When an N vacancy with added F near the interface of h-BN on monolayer MoS2 (1.8 Å into the h-BN from interface 1) is calculated with HSE06+D3(BJ) (remark: one site in one model; includes a wider rearrangement of the stack; its depth differs with its charge; not checked against measurements), the binding energy (positive if bound) relative to interstitial F 3.2 Å into the h-BN (Fermi level at the CBM of monolayer MoS2) is 3.01 eV.